Task: estimate the rev-vdW-DF2 result for Mo(cyclo[CCHCHCHCH])Cp adsorbed on Mo/Si-terminated tetragonal MoSi2(110) (remark: an adsorbate's ring lies on the surface, and has nearly left its metal).
Answer: shortest bond from adsorbate Mo to surface Si 2.42 Å, shortest bond from adsorbate Mo to surface Mo 2.61 Å, shortest bond from adsorbate C to surface Si 2.35 Å, shortest bond from adsorbate C to surface Mo 2.33 Å, longest Mo-C bond length within the adsorbate 2.39 Å and longest C-C bond length within the adsorbate 1.45 Å